DFT results

Hf at the Σ9 (221)[1-10] symmetric tilt grain boundary in fcc Cu, one solute atom per 0.77 nm²; DFT (PBEsol) (remark: the same calculation in r2SCAN missed its lab check); segregation energy at the most stable site, relative to a substitutional site in bulk Cu (negative = favorable segregation): -0.60 eV
Pd segregated to the coincidence interface between Cu(111) and Al-terminated wurtzite AlN(0001), on the most open Cu position, 1 solute per 0.72 nm², 13:9 surface-cell ratio, 13.9° in-plane rotation, AlN under -2.2% and -2.2% strain; r2SCAN meta-GGA (remark: not checked against measurements; an idealized interface, with no sites tried inside the AlN); segregation energy ΔE_seg from a bulk Cu substitutional site (negative if bound): -0.40 eV